crystal & case & method & net Bader charge on the adsorbate [e] & work function change on adsorption [eV] & highest harmonic wavenumber of the adsorbate [cm-1] \\
\hline
SiH$_3$(ads) on Cl-precovered Ru(0001) with an Cl areal density of 6.9 × 10^14 cm⁻² & surface cell area 1.02 nm² & rev-vdW-DF2 & 0.36 & -0.11 & 2165 \\
H$_2$ on NH-precovered Rh(111) (7.9 NH/nm²) & surface cell area 1.01 nm² & rev-vdW-DF2 & -0.02 & 0.04 & 4190 \\